DFT-r2SCAN predicts that Gd2S3-type scandium oxide (space group Pnma, no. 62) has a modulus of rigidity of 82 GPa and a modulus of elasticity in tension of 213 GPa. As measured, Sc2O3 (Ia-3) has a Young's modulus of 225 GPa (ceramic). As measured, Sc2O3 (cubic, Ia-3) has a shear modulus of 90 GPa (293 K).
DFT-r2SCAN predicts that wurtzite lithium chloride has a maximum acousto-optical figure of merit n⁶p²/(ρv³) for longitudinal sound waves of 3.17 10⁻¹⁵ s³/kg, a Brillouin figure (n⁷p²/ρv)_max of 88.2 10⁻⁹ m² s/kg, a pressure coefficient of the mean refractive index of 11.88 10⁻³ per GPa and a highest photoelastic stress coefficient of 4.13 per TPa.
r2SCAN+rVV10 predicts that Mo₂ScTlO₈ (space group P-3m1, no. 164) has an atomic volume of 17.6 Å³/atom.
DFT-r2SCAN predicts that W₃Ti (space group Fm-3m, no. 225) has a width of the hyperbolic energy window of 0.00 eV, a C*_ab of 3, a L* of 78.4, a colour coordinate a* of -1, a CIE 1976 colour parameter b* of 2 and a minimum ħω_p over polarizations of 7.42 eV.
DFT-r2SCAN gives a (110)-oriented surface of PbLi₃KO₄ (space group P-1, no. 2) a surface energy per unit area of 0.61 J m-2.
G0W0@r2SCAN gives Y2Cu2Sn (space group Cmmm) a τ_e at 2 eV (G₀W₀) of 5.1 fs, a λ_IMFP of electrons at an energy of 2 eV (G0W0) of 1.64 nm, a λ_IMFP of electrons at an energy of 5 eV (G0W0) of 0.6 nm, a G0W0 hole lifetime at 2 eV of 5.6 fs and a G0W0 hole inelastic mean free path at 2 eV of 2.8 nm.
DFT-HSE06 predicts that GaAl2N3 (space group Cmc21) (temperature: 300) has a maximum directional lattice thermal conductivity κ_lat at T = 300 K (BTE with HSE06 force constants) of 119.36 W/mK, a directionally averaged lattice thermal conductivity κ_L of the isotopically pure crystal at 300 K from the HSE06 phonon BTE of 115.12 W/mK, a proportion of heat-carrying phonon scattering due to 4-phonon interactions at 300 K (Peierls-Boltzmann equation, HSE06 hybrid functional) of 1.7 %, a mean free path above which phonons carry half of the heat at 300 K (Boltzmann transport, HSE06) of 652.1 nm, a κ_lat (a axis, 300 K, HSE06 BTE) of 105.09 W/mK and a HSE06 phonon thermal conductivity in the b direction at 300 K from Boltzmann transport theory of 108.86 W/mK.
DFT-r2SCAN predicts that MnNb₂B₂ (space group P4/mbm, no. 127) has a ΔH_f of -0.64 eV/atom.
r2SCAN+rVV10 predicts that AlSbCl₈ (space group Cmcm, no. 63) has a net magnetic moment μ of 0.00 μ_B/atom.
r2SCAN+D4 predicts that mercurous fluoride (space group I4/mmm, no. 139) has a net magnetic moment μ of 0.00 μ_B/atom.
DFT-r2SCAN gives the (013) surface of orthorhombic TiNiSi (space group Pnma) (no spin) a surface energy per unit area of 2.47 J m-2.
DFT-r2SCAN predicts that SrMgN (space group Cmcm) has a reflectance contrast between polarisations at 633 nm of 4 points.